At the r2SCAN level, Ca2IrSi3 in Fmmm, orthorhombic shows an interband ε2 at 0.5 eV of 46, an interband ε2 at 0.75 eV of 54, an interband ε2 at 1 eV of 22, an interband ε2 at 1.25 eV of 16, an interband ε2 at 1.5 eV of 13 and an interband ε2 at 2 eV of 9.9.